{"formula": "TlLuS2", "sg": "R-3m", "xc": "DFT-r2SCAN", "distance to the convex hull [meV per atom]": 0.0, "cohesive energy Ec [eV/atom]": 4.76, "density ρ [g/cm^3]": 7.35, "energy of formation including the spin-orbit interaction [eV/atom]": -1.641}
{"formula": "SrNbO2N", "sg": "Ima2", "case": "holes", "xc": "HSE06 + SOC", "peak τ-scaled power factor σS²/τ at 300 K [×10¹⁰ W/(m K² s)]": 24, "peak τ-scaled power factor σS²/τ at 600 K [×10¹⁰ W/(m K² s)]": 49, "peak τ-scaled power factor σS²/τ at 900 K [×10¹⁰ W/(m K² s)]": 64}
{"formula": "BaGe6N8", "sg": "Imm2", "xc": "DFT-r2SCAN", "root mean square displacement (RMSD) of N along the crystallographic a axis at 298 K [Å]": 0.080, "u_rms(N) along b at 298 K [Å]": 0.084, "u_rms,∥c(N, 298 K) [Å]": 0.076}
{"formula": "NaCa2IO6", "sg": "P2_1/c", "xc": "DFT-r2SCAN", "closest I–O contact distance [Å]": 1.88, "closest Na–O contact distance [Å]": 2.27, "closest Ca–O contact distance [Å]": 2.33}
{"formula": "Tl2Ni(H2P2O7)2·2H2O", "sg": "P-1", "xc": "r²SCAN+U+rVV10 and HSE06", "wavenumber ν̃ of the most intense IR line [cm⁻¹]": 2561, "integrated IR intensity (strongest peak) [km/mol]": 8133, "summed IR intensity ΣI_IR [km/mol]": 37989, "highest polar LO phonon frequency [cm⁻¹]": 3433}
{"formula": "Ba2Zr7O16", "sg": "R-3", "case": "T = 600 K", "xc": "DFT-r2SCAN", "cutoff frequency for 50% of the phonon heat transport [cm⁻¹]": 63, "cutoff frequency for 90% of the phonon heat transport [cm⁻¹]": 179}
{"formula": "arsenopyrite-type RuSbTe", "sg": "P21/c", "case": "at 600 K", "xc": "DFT-r2SCAN", "lattice thermal conductivity along the a axis [W/m-K]": 8.6, "lattice thermal conductivity along [010] [W/m-K]": 8.7, "c-axis phonon thermal conductivity kph [W/m-K]": 8.8}
{"formula": "Bi3Al5O12", "sg": "Ia-3d", "xc": "DFT-r2SCAN", "dimensionless Fröhlich coupling strength for electrons": 4.74, "e⁻ polaron binding energy [meV]": 287, "polaron effective mass m*p (electron) [mₑ]": 7.9, "hole Fröhlich coupling constant": 3.63, "polaronic binding energy of a hole [meV]": 216, "polaron-renormalized hole effective mass [mₑ]": 3.0}
{"formula": "NaCl-type yttrium monoselenide", "xc": "DFT-r2SCAN", "plasma frequency ωp [eV]": 6.5, "RMS Fermi speed [×10⁶ m/s]": 0.88, "N(EF) for both spins [per eV per atom]": 0.50, "electron-phonon coupling parameter λep": 0.96, "electron-phonon coupling parameter for transport": 1.46, "energy below which phonons contribute 50% of the transport coupling constant λtr [meV]": 8.5}
{"formula": "CoCu2Al7", "sg": "P4/mnc", "xc": "DFT-r2SCAN", "closest Co–Al contact distance [Å]": 2.43, "closest Cu–Al contact distance [Å]": 2.51}
{"formula": "Ga7AlO12", "sg": "P-1", "xc": "DFT-r2SCAN", "average self-force constant of Ga [N/m]": 337, "average self-force constant of Al [N/m]": 289, "average self-force constant of O [N/m]": 268}
{"formula": "Be2Sn2As3P", "sg": "C2", "xc": "DFT-r2SCAN", "remark": "signs depend on the cell's orientation", "piezoelectric charge constant (d14) [pC/N]": 0.6, "piezoelectric charge constant (d16) [pC/N]": -0.7, "piezoelectric charge constant (d21) [pC/N]": -0.3, "piezoelectric charge constant (d22) [pC/N]": 0.1, "piezoelectric charge constant (d23) [pC/N]": 0.7, "piezoelectric charge constant (d25) [pC/N]": 0.7}
{"formula": "In4Sn3O12", "sg": "P1", "xc": "DFT-r2SCAN", "remark": "signs depend on the cell's orientation", "21 component of the linear electro-optic tensor r [pm/V]": 0.09, "61 component of the linear electro-optic tensor r [pm/V]": 0.07, "42 component of the linear electro-optic tensor r [pm/V]": 0.06, "43 component of the linear electro-optic tensor r [pm/V]": -0.03, "32 component of the linear electro-optic tensor r [pm/V]": 0.02, "41 component of the linear electro-optic tensor r [pm/V]": 0.01}
{"formula": "AlSiTe3", "sg": "P-31m", "xc": "r²SCAN+rVV10", "centroid of the Al-projected phonon DOS [cm⁻¹]": 215, "centroid of the Si-projected phonon DOS [cm⁻¹]": 340, "centroid of the Te-projected phonon DOS [cm⁻¹]": 103}
{"formula": "K2TaCl6", "sg": "Fm-3m", "xc": "PBEsol+U", "remark": "has imaginary modes; without LO-TO splitting", "highest Γ-point phonon frequency [cm⁻¹]": 340}
{"formula": "Er2NiAs2", "sg": "P6_3/mmc", "case": "holes in the valence band", "xc": "r²SCAN + SOC", "remark": "The undoped crystal's own electrons and holes change the coefficient by 10 μV/K or more up to 10²¹ per cm³ at 300 K, up to 10²¹ at 600 K and up to 10²¹ at 900 K, and the second set's often at heavier doping and lower temperature too. Those values, of which some even have their sign reversed, hang on the overlap, and on giving electrons and holes the same relaxation time. r2SCAN can close a real gap. In the DFT code and without spin-orbit coupling, HSE06 gives these bands no gap", "S (600 K, doping 1e+18 cm⁻³) [uV/K]": -19, "S (600 K, doping 1e+19 cm⁻³) [uV/K]": -18, "S (600 K, doping 1e+20 cm⁻³) [uV/K]": -17, "S (600 K, doping 1e+21 cm⁻³) [uV/K]": -3}
{"formula": "silver aluminum telluride (AgAlTe2)", "sg": "Pmn2_1", "xc": "r²SCAN+rVV10 and r²SCAN", "second-order elastic constant C44 [GPa]": 21.5, "second-order elastic constant C55 [GPa]": 19.7, "second-order elastic constant C66 [GPa]": 9.3}
{"formula": "BaSrTeSe", "sg": "R3m", "xc": "r²SCAN and r²SCAN+rVV10", "highest polar LO phonon frequency [cm⁻¹]": 175}
{"formula": "cubic CdO2", "sg": "Pa-3", "case": "at 300 K", "xc": "DFT-r2SCAN", "median phonon mean free path for heat conduction [nm]": 49, "median heat-carrier speed [km/s]": 2.3, "κ-weighted median phonon relaxation time [ps]": 24}
{"formula": "silver hexacyanocobaltate (Ag3Co(CN)6)", "sg": "P-31m", "xc": "DFT-r2SCAN", "F_vib(50 K) [meV per atom]": 97, "F_vib(100 K) [meV per atom]": 93, "F_vib(200 K) [meV per atom]": 78, "F_vib(298 K) [meV per atom]": 55, "F_vib(600 K) [meV per atom]": -48, "F_vib(1000 K) [meV per atom]": -235}
{"formula": "sinhalite (MgAlBO4)", "xc": "DFT-r2SCAN", "ΔEf [eV/atom]": -3.03}
{"formula": "NaBa3TaS6", "sg": "R-3c", "xc": "r²SCAN+rVV10", "highest lattice vibrational frequency [cm⁻¹]": 374, "average phonon wavenumber [cm⁻¹]": 167, "Debye temperature θD from the average phonon frequency [K]": 321, "largest frequency gap in the phonon band structure [cm⁻¹]": 40, "ZPVE [meV per atom]": 31.1, "isochoric specific heat capacity (298 K) [J/(g K)]": 0.318}
{"formula": "YSc2N3", "sg": "P-3m1", "case": "holes in the valence band", "xc": "HSE06 + SOC", "S (600 K, doping 1e+18 cm⁻³) [uV/K]": 584, "S (600 K, doping 1e+19 cm⁻³) [uV/K]": 388, "S (600 K, doping 1e+20 cm⁻³) [uV/K]": 205, "S (600 K, doping 1e+21 cm⁻³) [uV/K]": 71}
{"formula": "LaZr3F15", "sg": "R3m", "xc": "DFT-r2SCAN", "remark": "signs depend on the cell's orientation", "NLO coefficient d33 [pm/V]": -0.26, "NLO coefficient d22 [pm/V]": -0.24, "NLO coefficient d31 [pm/V]": 0.18}